First-principles data

O_i point defect near the interface of a-HfO2 on a-SiO2, z = 6.0 Å into a-HfO2 (z = 0 at interface 1), nearest bonded atoms 2 O at q = +2 and 3 Hf at q = -2 by r2SCAN (remark: one site in one model; a metastable level in HSE06; includes a wider rearrangement of the stack; the defect moves or rebonds away from this site; not converged with the cell's size; its depth differs with its charge; the same calculation in HSE06 missed its lab check) → +1/-2 trap level above the valence band edge of amorphous HfO2 0.64 eV, 0/-1 trap level above the valence band edge of amorphous HfO2 0.76 eV, -1/-2 trap level above the valence band edge of amorphous HfO2 0.51 eV